First-principles data

formula, space group, theory, computed band gap E_g [eV]
YPt7O15F, R3, B3LYP, 0.81
BaPdSe, I4/mmm, r²SCAN, 0.30
Li5Ca4MgSiPN8, Pm, PBE0, 3.96
tetragonal RbSrBi, "P4/nmm, tetragonal", r2SCAN+rVV10, 1.14